crystal; space group; case; functional; heat of formation [eV atom⁻¹]
Y13N15; P4/mmm; -; r2SCAN; -1.77
Nd2BI3Br6; P63/mcm; -; r2SCAN; -1.46
LaSmO2I2; Pmma; -; r2SCAN; -3.03
K2TiO2(O2); C2/c; -; r2SCAN; -2.27
Cu4Be; P21/m; spin-paired calculation; r2SCAN; -0.01
Sn3N4; I-43d; -; HSE06; 0.36
Mg2S2Br3; P-1; -; r2SCAN; -1.27
CrTeO6; P21; spin-paired calculation; r²SCAN+rVV10; -1.32
Na2MgCl4; Imma; -; r²SCAN+rVV10; -2.15
WCd7As16; I222; -; r²SCAN+rVV10; 0.03
Ba2Ge3Si; Pnma; -; r²SCAN+rVV10; -0.59
La3AsN; Pnma; -; r2SCAN; -1.30